Computed values

formula & space group & case & method & remark & result & expt. \\
\hline
(100)-oriented AgCu$_2$Ni surface & I$\bar{4}$m2, no. 119 & 7.4 Å thick & r2SCAN+rVV10 & - & electronic DOS in a window of about ±0.2 eV centered on the Fermi energy 0.560 states/eV per atom & - \\
(110)-oriented Au$_3$CuIn$_2$ surface & P4mm, no. 99 & 7.5 Å thick & PBEsol & - & calculated energy gap 0.00 eV & - \\
CdLiPt$_3$Zn$_3$ & P$\bar{4}$m2, no. 115 & - & PBEsol & - & electronic DOS in a window of about ±0.4 eV centered on the Fermi energy 0.329 states/eV per atom & - \\
low cristobalite (O$_2$Si) & - & (100) face, 12.6 Å thick & r2SCAN & - & ionization potential 7.02 eV & O2Si (amorphous): ionisation energy = 9.4 eV \\
BiSbSeTe$_2$ & P1, no. 1 & neutral $\mathrm{Bi_{Se}}$ (3-fold site), 30-atom host supercell, chemical potentials taken from the elemental phases & PBEsol & - & defect formation enthalpy ΔH$_f$ 0.88 eV & - \\
Mg$_2$N$_4$SiSn & P2$_1$, no. 4 & - & PBEsol & - & Θ$_D$ (elastic) 613.8 K & - \\
GaInSeTe & - & isolated sheet & PBE & - & a 4.090 Å; average nearest-neighbor distance ⟨d$_{NN}$⟩ 2.658 Å; vertical distance between the top and bottom atoms 5.233 Å; Ga–neighbour distance averaged over the 4 closest atoms 2.603 Å & - \\
Fe2PtCo & Pmmm & (110) surface, 4.2 Å film & PBEsol & - & electronic DOS in a window of about ±0.2 eV centered on the Fermi energy 0.933 states/eV per atom; spin polarisation near the Fermi level -55.36 %; largest local magnetic moment (spin contribution) 2.940 μ_B & - \\
MgZnSnGeO6 & R3 & Cd substituting for Mg, 1 in 4 & PBEsol & - & a 5.173 Å; unit-cell parameter c 14.01 Å; mean distance between the dopant and its 6 nearest neighbours 2.261 Å; change in average atomic volume 2.392 % & - \\
GeO$_4$Si & Cmmm, no. 65 & $\mathrm{Ga_{Si}}$, +1% (001) epitaxial strain ({001} in tetragonal indexing), dopant fraction 1/4 & PBEsol & - & a 6.145 Å; unit cell dimension b 6.202 Å; unit-cell parameter c 2.820 Å; mean distance between the dopant and its 6 nearest neighbours 1.940 Å; change in average atomic volume 1.962 % & - \\
MnP-type AsMo & - & - & PW91 & - & electronic DOS in a window of about ±0.2 eV centered on the Fermi energy 0.581 states/eV per atom & - \\
InGa3Se4 & P3m1 & - & HSE06 & - & calculated largest E$_g$ near the Fermi energy 1.375 eV; calculated occupied-unoccupied gap 1.375 eV & - \\
CdI2-type Se$_2$Sn & - & $\mathrm{I_{Se}}$, 1 of 18 replaced & PBE+D3(BJ) & doubtful & ΔE$_{sub}$ -0.29 eV & - \\
Cl$_4$CsK$_3$ & C2/m, no. 12 & - & HSE06@PBE & - & calculated largest E$_g$ near the Fermi energy 6.218 eV; calculated occupied-unoccupied gap 6.218 eV & - \\
B33 ZrNi & Cmcm & (001) surface, 8.0 Å film & PBEsol & - & average nearest-neighbor distance ⟨d$_{NN}$⟩ 2.540 Å; film thickness measured between the outermost atomic centers 5.861 Å; shortest interatomic contact 2.524 Å & - \\
Al$_4$As$_3$GaSb$_2$ & Cm, no. 8 & neutral $\mathrm{As_{Al}}$ (next to 2 As and 2 Sb), 30 atoms per supercell & RPBE & - & calculated largest E$_g$ near the Fermi energy 0.583 eV; calculated occupied-unoccupied gap 0.583 eV & - \\